First-principles data

| Compound | Symmetry | Theory | Remark | V/N [Å³/atom] |
|---|---|---|---|---|
| MgZnLa2Sn2 | Immm | HSE06 | - | 27.6 |
| Sc5Sn4 | C2/m | r2SCAN | - | 23.0 |
| InPt2Pu2 | No. 127 | HSE06 | not the ground state | 23.2 |
| InScY2Sb4 | No. 119 | PBEsol | - | 28.0 |